Calculated properties

| compound | system | functional | remark | isotropic value of the ⁶⁷Zn hyperfine A tensor [MHz] | principal ⁶⁷Zn hyperfine coupling constant of smallest magnitude [MHz] | principal ⁶⁷Zn hyperfine coupling constant of intermediate magnitude [MHz] | largest-magnitude principal value of the ⁶⁷Zn hyperfine tensor [MHz] |
|---|---|---|---|---|---|---|---|
| a-In–Ga–Zn–O with cation ratio In:Ga:Zn = 1:3:6 | Zn atom (neighbours O at 1.84, 1.89 and 1.91 Å; nearest metal Zn at 2.97 Å; 4.65 Å from the defect) at an O vacancy (charge +1; the missing O was bonded to 1 Ga and 3 Zn; nearest metals Zn at 1.8 Å, Ga at 1.8 Å, Zn at 2.4 Å, Zn at 2.7 Å and Zn at 3.3 Å) | DFT-r2SCAN | not checked against measurements; a learned potential made the glass; the isotropic part lacks core polarization; this form is never the stable one in HSE06 | 14.9 | 13.6 | 14.8 | 16.4 |
| amorphous Ga-Zn oxide (Ga:Zn = 1:1) | Zn atom (neighbours O at 1.97, 2.00, 2.09, 2.10 and 2.12 Å; nearest metal Ga at 2.88 Å; 4.78 Å from the defect) at an O vacancy (charge +1; the missing O was bonded to 2 Ga and 1 Zn; nearest metals Ga at 1.9 Å, Zn at 2.2 Å, Ga at 2.9 Å, Ga at 3.0 Å and Ga at 3.6 Å) | LAK on r2SCAN geometries | not checked against measurements; a learned potential made the glass; the isotropic part lacks core polarization; this form is never the stable one in HSE06 | 9.3 | 7.1 | 8.7 | 11.9 |
| amorphous Ga-Zn oxide (Ga:Zn = 1:2) | Zn atom (neighbours O at 1.90, 1.97, 2.03 and 2.08 Å; nearest metal Zn at 2.99 Å; 3.94 Å from the defect) at interstitial H (charge 0; as H on metal; nearest metals Zn at 1.7 Å, Zn at 1.8 Å, Zn at 1.9 Å, Zn at 2.8 Å and Zn at 3.5 Å) | LAK on r2SCAN geometries | a learned potential made the glass; the structure isn't a minimum in HSE06; the isotropic part lacks core polarization; this form is never the stable one in HSE06 | -8.2 | -4.7 | -9.5 | -10.2 |
| low-density a-InGaZnO4 (ρ = 5.24 g/cm³) | Zn atom (neighbours O at 1.87, 1.88 and 1.94 Å; nearest metal Ga at 2.68 Å; 2.35 Å from the defect) at an O vacancy (charge +1; the missing O was bonded to 1 In, 1 Ga and 1 Zn; nearest metals Ga at 1.6 Å, Zn at 2.4 Å, In at 3.3 Å, Zn at 3.3 Å and Zn at 3.4 Å) | HSE06 on r2SCAN geometries | not checked against measurements; a learned potential made the glass; the isotropic part lacks core polarization; this form is never the stable one in HSE06 | 9.3 | 5.3 | 6.2 | 16.3 |
| amorphous Ga-Zn oxide (Ga:Zn = 1:5) | Zn atom (neighbours O at 1.94, 2.01, 2.05 and 2.11 Å; H at 1.73 Å; nearest metal Zn at 2.84 Å; 1.73 Å from the defect) at interstitial H (charge 0; as H on metal; nearest metals Zn at 1.7 Å, Zn at 1.8 Å, Zn at 3.0 Å, Zn at 3.2 Å and Zn at 3.3 Å) | HSE06 on r2SCAN geometries | a learned potential made the glass; the isotropic part lacks core polarization; this form is never the stable one in HSE06 | -38.1 | -22.7 | -35.9 | -55.6 |
| amorphous In-Ga-Zn oxide (In:Ga:Zn = 1:1:4) | Zn atom (neighbours O at 1.95, 1.96, 1.97 and 2.01 Å; H at 1.77 Å; nearest metal Zn at 2.92 Å; 1.77 Å from the defect) at interstitial H (charge 0; as H on metal; nearest metals Zn at 1.8 Å, Zn at 2.0 Å, In at 2.4 Å, Zn at 2.6 Å and In at 3.0 Å) | HSE06 on r2SCAN geometries | a learned potential made the glass; the structure isn't a minimum in HSE06; the isotropic part lacks core polarization; this form is never the stable one in HSE06 | -62.4 | -46.6 | -64.3 | -76.4 |
| amorphous In-Zn oxide (In:Zn = 1:3) | Zn atom (neighbours O at 1.96, 1.96, 2.14, 2.25 and 2.45 Å; H at 2.00 Å; nearest metal Zn at 2.74 Å; 2.0 Å from the defect) at interstitial H (charge 0; as H on metal; nearest metals Zn at 1.7 Å, Zn at 2.0 Å, Zn at 2.2 Å, Zn at 2.7 Å and Zn at 2.8 Å) | DFT-r2SCAN | a learned potential made the glass; the structure isn't a minimum in HSE06; the isotropic part lacks core polarization; this form is never the stable one in HSE06 | -26.6 | -22.7 | -27.1 | -30.0 |
| amorphous In-Zn oxide (In:Zn = 1:1) | Zn atom (neighbours O at 1.94, 1.95, 1.97 and 2.03 Å; nearest metal Zn at 2.82 Å; 4.09 Å from the defect) at interstitial H (charge 0; as H on metal; nearest metals Zn at 1.7 Å, In at 2.1 Å, Zn at 2.4 Å, Zn at 2.9 Å and In at 3.0 Å) | DFT-r2SCAN | a learned potential made the glass; the structure isn't a minimum in HSE06; the isotropic part lacks core polarization; this form is never the stable one in HSE06 | 2.2 | -0.3 | 1.6 | 5.2 |
| amorphous Ga-Zn mixed oxide with a molar Ga-to-Zn ratio of 2:1 | Zn atom (neighbours O at 1.94, 1.99, 2.02 and 2.02 Å; nearest metal Zn at 2.89 Å; 4.64 Å from the defect) at an O vacancy (charge +1; the missing O was bonded to 2 Ga and 1 Zn; nearest metals Ga at 1.5 Å, Zn at 2.3 Å, Ga at 2.4 Å, Ga at 3.0 Å and Ga at 3.1 Å) | HSE06 on r2SCAN geometries | not checked against measurements; a learned potential made the glass; the isotropic part lacks core polarization; this form is never the stable one in HSE06 | 11.3 | 10.6 | 11.1 | 12.2 |
| amorphous In-Zn mixed oxide with a molar In-to-Zn ratio of 1:2 | Zn atom (neighbours O at 1.94, 1.97, 2.00 and 2.14 Å; H at 1.97 Å; nearest metal Zn at 2.86 Å; 1.97 Å from the defect) at interstitial H (charge 0; as H on metal; nearest metals Zn at 1.8 Å, Zn at 2.0 Å, In at 2.2 Å, Zn at 3.1 Å and Zn at 3.1 Å) | LAK on r2SCAN geometries | a learned potential made the glass; the structure isn't a minimum in HSE06; the isotropic part lacks core polarization; this form is never the stable one in HSE06 | -27.0 | -22.7 | -25.3 | -32.9 |
| a-In–Ga–Zn–O with cation ratio In:Ga:Zn = 1:1:2 | Zn atom (neighbours O at 1.93, 1.94, 1.97 and 2.33 Å; nearest metal Zn at 2.59 Å; 2.06 Å from the defect) at an O vacancy (charge +1; the missing O was bonded to 1 Ga and 3 Zn; nearest metals Ga at 1.8 Å, Zn at 2.1 Å, Zn at 2.2 Å, Zn at 2.2 Å and In at 2.9 Å) | HSE06 on r2SCAN geometries | not checked against measurements; a learned potential made the glass; it may ionize in a larger cell; the isotropic part lacks core polarization; this form is never the stable one in HSE06 | 51.2 | 47.9 | 48.5 | 57.1 |